DFT results

Q: What does r2SCAN+rVV10 give for Si₂Cl₆ on hydroxylated bixbyite In₂O₃(111) with 3.4 bridging OH per nm² (non-dissociative adsorption, θ = 0.56 nm⁻²) (remark: at best metastable, as a reacted form is lower in r2SCAN+rVV10; a bond of the surface opens)?
A: The shortest interfacial Cl-In bond, adsorbate Cl to substrate In is 2.58 Å, the shortest interfacial Si-O bond, adsorbate Si to substrate O is 1.62 Å, the d_min(H···Cl) for O-H···Cl hydrogen bonds donated by the surface is 1.99 Å, the maximum adsorption-induced Si–Cl bond length change is 0.323 Å and the largest adsorption-induced change in Si-Si bond length is 0.030 Å.